At the AM05 level, CuAgCdSnS2Se2 (space group P1) shows a formation energy of -0.34 eV per atom.

According to r2SCAN+D3(BJ), η-Hf3N2 (space group #166) has a formation energy of -1.66 eV per atom.

According to r2SCAN+D3(BJ), Cs2HSeI (space group #11) (remark: doubtful: it includes the strain energy of another functional's geometry) has a formation energy of -1.29 eV per atom.

According to GAM, Sr3PbSe4 (space group #47) (remark: doubtful: it includes the strain energy of another functional's geometry) has a formation energy of -1.37 eV per atom.

According to GGA-PBEsol, Sr3CaSn2O8 (space group #6) has a formation energy of -2.49 eV per atom.

According to vdW-DF2, KNaSn2Bi2 (space group P4mm) has a formation energy of -0.20 eV per atom.

According to r²SCAN, CaPdRhGe2 (space group #119) has a formation energy of -0.77 eV per atom.

At the r2SCAN+SOC level, Sn8PbSi (space group #82) shows a formation energy of 0.07 eV per atom.

At the r²SCAN level, KCd2GaSe4 (space group #82) shows a formation energy of -0.80 eV per atom.

At the optB88-vdW level, Sr4N2HBr (space group R-3m) (remark: doubtful: it includes the strain energy of another functional's geometry) shows a formation energy of -1.23 eV per atom.

At the HSE level, BeAlSiPN2 (space group #9) (remark: doubtful: it includes the strain energy of another functional's geometry) shows a formation energy of -0.85 eV per atom.

According to r2SCAN+D3(BJ)-ATM, Mg2CdZnSe4 (space group Pmm2) has a formation energy of -1.11 eV per atom.